Computed values

r²SCAN predicts that cubic CaO₃Sn (remark: without LO-TO splitting) has a highest optical phonon frequency at Γ of 758 cm⁻¹.